DFT results

Cr₃Sr₅O₁₂F in P2₁, No. 4 was studied in r2SCAN+U, where its highest phonon frequency ω_max equals 904 cm⁻¹, its frequency of the uppermost LO branch as q → 0 equals 904 cm⁻¹, its average phonon frequency equals 328 cm⁻¹, its Debye temp. (from avg. phonon frequency) equals 630 K, its widest phononic band gap equals 337 cm⁻¹ and its zero-point energy (ZPE) equals 61.0 meV atom⁻¹.
Within DFT-r2SCAN, Hf6Co16Si7 in Fm-3m is found to have a highest phonon frequency ω_max of 456 cm⁻¹, an average phonon frequency of 237 cm⁻¹, a Debye temp. (from avg. phonon frequency) of 455 K, a widest phononic band gap of 43 cm⁻¹, a zero-point energy (ZPE) of 44.1 meV atom⁻¹ and a specific isochoric heat capacity cv at T = 298 K of 0.290 J/g·K.
Within DFT-r2SCAN, NaGeO₅As in C2/c, No. 15 is found to have a highest phonon frequency ω_max of 937 cm⁻¹, an average phonon frequency of 404 cm⁻¹, a Debye temp. (from avg. phonon frequency) of 774 K, a widest phononic band gap of 122 cm⁻¹, a zero-point energy (ZPE) of 75.1 meV atom⁻¹ and a specific isochoric heat capacity cv at T = 298 K of 0.577 J/g·K.
CdGeO₃ ilmenite in R3̄, No. 148 was studied in DFT-r2SCAN, where its highest phonon frequency ω_max equals 709 cm⁻¹, its average phonon frequency equals 365 cm⁻¹, its Debye temp. (from avg. phonon frequency) equals 700 K, its widest phononic band gap equals 16 cm⁻¹, its zero-point energy (ZPE) equals 67.8 meV atom⁻¹ and its specific isochoric heat capacity cv at T = 298 K equals 0.404 J/g·K.